{"formula": "La3Zn2Sn2", "sg": "Immm, #71", "case": "neutral O at an interstitial site (O_{i}), 35-site supercell, all Δμ = 0 relative to the elemental phases", "xc": "N12", "remark": "doubtful: it includes the strain energy of another functional's geometry", "defect formation enthalpy ΔH_f [eV]": -4.6}
{"formula": "Zr2Pt2GaBi", "sg": "I-42d, #122", "case": "(110) facet, 4.5-Å-thick slab", "xc": "r2SCAN", "surface formation energy [J/m²]": 1.6}
{"formula": "PdW31", "sg": "Fm-3m, #225", "xc": "r2SCAN", "average DOS within approximately ±0.4 eV of the Fermi level [states/eV per atom]": 0.478}
{"formula": "KSrBi", "sg": "P4/nmm", "xc": "r2SCAN", "bulk modulus [GPa]": 15}
{"formula": "Cd2HgZnS4", "sg": "Pmm2, #25", "case": "neutral Hg antisite on the Zn site (Hg_{Zn}), 32-site supercell, all Δμ = 0 relative to the elemental phases", "xc": "PET-OMAD-S (machine-learned potential)", "defect formation enthalpy ΔH_f [eV]": 1.3}
{"formula": "ordered Cd0.5Hg0.5S", "sg": "R-3m, #166", "case": "(10-10) facet, 4.7-Å-thick slab", "xc": "r2SCAN+D3(BJ)", "remark": "doubtful", "E_vac − E_F [eV]": 5.4}
{"formula": "HfSn2S2Te2Se2", "sg": "Cm, #8", "xc": "LDA", "remark": "doubtful: it includes the strain energy of another functional's geometry", "excess enthalpy over a mechanical mixture of Cm HfSn2S2Se4 and Cm HfSn2S2Te4 [meV per atom]": -0.373}
{"formula": "Si4C", "sg": "C2, #5", "case": "As replacing Si (As_{Si}) (site 4 of 5), 1-in-32 replacement", "xc": "r2SCAN", "unit-cell parameter a [Å]": 11.15, "b [Å]": 4.984, "c lattice constant [Å]": 7.842, "⟨d_NN⟩ (dopant site, 2-fold coordination) [Å]": 2.229, "volumetric strain based on volume per atom [%]": 0.847}
{"formula": "monoclinic RhBi2", "case": "(001) facet, 6.2-Å-thick slab", "xc": "PBEsol", "average DOS within approximately ±0.2 eV of the Fermi level [states/eV per atom]": 0.433}
{"formula": "Ti2IrSi2", "sg": "P4/mbm, #127", "case": "(100) facet, 6.1-Å-thick slab", "xc": "HSE06", "average DOS within approximately ±0.2 eV of the Fermi level [states/eV per atom]": 0.545}
{"formula": "BaPdAg2", "sg": "R-3m", "case": "(11-20) surface, 9.3 Å film", "xc": "TM", "average DOS within approximately ±0.2 eV of the Fermi level [states/eV per atom]": 0.521}
{"formula": "CaRh6As4", "sg": "P-6m2", "xc": "SG4", "average DOS within approximately ±0.4 eV of the Fermi level [states/eV per atom]": 0.478}